Calculated properties

Lu-substituted R3m InGaZnO4 (Ga-site fraction 6.25%, dopant density 7.7×10²⁰ cm⁻³) (crystal with Ga and Zn in separate layers, periodic array of neutral dopants, at the undoped r2SCAN lattice, no spin-orbit coupling) was studied in TASK on r²SCAN geometries (remark: not checked against measurements), where its calculated band gap E_g of the undoped host equals 2.672 eV and its calculated gap between occupied and unoccupied bands of the doped supercell at the sampled k-points equals 2.733 eV.
Within RPBE on r²SCAN geometries, migration of the zinc interstitial in orthorhombic ZrSi2 (space group Cmcm, no. 63) (axes c < a < b) (remark: not checked against measurements) is found to have a migration barrier within the (010) plane of 1.41 eV, an upper bound on the 3D migration barrier of 4.07 eV and a highest saddle-point energy along the Zn diffusion path relative to bulk Zn of 3.57 eV.